Computed values

[PET-OMAD-S (machine-learned potential)] RbYCdN2 (space group P222), -2.4% biaxial strain in the (100) plane: volume per atom = 22.9 Å³/atom
[GGA-PBE] SrKN (space group P4₂/mmc): volume per atom = 27.4 Å³/atom